formula  space group  case  functional  result
YSrSe2F (100) surface  P4/nmm, #129  film thickness 4.1 Å  DFT-r2SCAN  ionisation energy 5.36 eV
La3Au8Al3  P-1  -  DFT-HSE06  density of states within about 0.4 eV of the Fermi energy 0.420 states/eV per atom